At the DFT-PBEsol level, CoNiCuGa2 (space group P3m1) shows a D(E) averaged from about 0.2 eV below to about 0.2 eV above E_F of 0.616 states/eV per atom, a G_VRH of 55.30 GPa, an E_Hill of 148.2 GPa, a second-order elastic constant C11 of 244.3 GPa, a second-order elastic constant C12 of 133.3 GPa and a second-order elastic constant C13 of 82.97 GPa.
According to PBEsol+DMFT, Ag₂TiSe₃ (silver titanium selenide) (space group Imm2) has a largest long-lived d-shell local moment in the paramagnetic state of 0.000 μB and a largest equal-time local magnetic moment of any d shell of 1.500 μB.
At the DFT-PBEsol level, Cs₂AgAuTe₂ (cesium silver gold telluride) (space group P6̄m2) (ε_[0001] = +1%, uniaxial) shows an elastic strain energy of 0.346 meV per atom and a uniaxial stress (+ tensile, − compressive) of 0.309 GPa.
At the DFT-r2SCAN level, Ba₅P₄ (barium phosphide) (space group Cmce) (+3% biaxial strain in (001), no Poisson relaxation) shows a calculated band gap E_g of 1.24 eV.